First-principles data

## one Pd atom on free-standing monolayer GaS with one S vacancy in the upper face
rev-vdW-DF2 on r²SCAN+rVV10 geometries results
remark: not checked against measurements
barrier to pass through the sheet from its deepest site: 2.91 eV

## single Nb atom on freestanding InSe monolayer with one Se vacancy in the top Se layer
rev-vdW-DF2 on r²SCAN+rVV10 geometries results
remark: not checked against measurements; the highest hop lies on one face, not in the crossing; assumes that the spin changes freely
barrier to pass through the sheet from its deepest site: 1.46 eV

## one Hf atom on free-standing monolayer 1H-MoSe2 with a vacancy of one Mo and all its six Se neighbours
HSE06+rVV10 on r²SCAN+rVV10 geometries results
remark: not checked against measurements; the empty opening is metastable; leaving the opening costs more
barrier to pass through the sheet from its deepest site: 0.60 eV

## lone cesium atom on a free-standing one-layer h-BN membrane with a 21.8° pentagon/heptagon tilt grain boundary of the N-N bonded type
RPBE on r²SCAN+rVV10 geometries results
remark: not checked against measurements
barrier to pass through the sheet from its deepest site: 9.02 eV